Computed values

1. Sn2Co4CuMn (P4/mmm), (1+1) SL: PBEsol theoretical density 9.697 g/cm³, mean NN distance 2.561 Å, unit-cell edge length a 3.867 Å, mean nearest-neighbour (NN) distance of manganese for a coordination number of 14 2.723 Å, mean nearest-neighbour (NN) distance of copper for a coordination number of 14 2.745 Å
2. MnS2 (P63/mmc): PBEsol+DMFT long-time d-shell moment in the paramagnet (maximum over sites) 1.388 μB, max. d-shell μ_inst 2.292 μB, mass enhancement factor 3.097
3. Pt2Ag3Ti3 (R-3m), (1+1) SL: EAM (force field) cell volume per atom 17 Å³ per atom
4. AgCuY2O4 (P-3m1), (2+2) SL: MACE-MPA-0 (machine-learned potential) incompressibility 105 GPa
5. GaZnNi2Pd2Hf2 (P-4m2), (1+1) SL: HSE06 density of states within about 0.4 eV of the Fermi energy 0.415 states/eV per atom
6. CrMnB2 (P2/c), (2+2) SL: r2SCAN net magnetization 0.6 μB/atom
7. γ′-Co3Ti: PBEsol net magnetization 0.6 μB/atom
8. Sc4AuCuAgCd (R3m), 1 + 1 superlattice: HSE06 ΔEf -0.4 eV atom⁻¹